Simulation summary

## Al₃InAs₂P₂ in Pmm2
GFN1-xTB (tight binding) results
transverse speed of sound in a polycrystal: 2.675 km/s
elastic Debye temperature: 315.7 K